Calculated properties

* Sn8SSe6Te (Cmmm): r²SCAN (remark: without LO-TO splitting) highest-frequency Γ mode without LO–TO splitting 161 cm^-1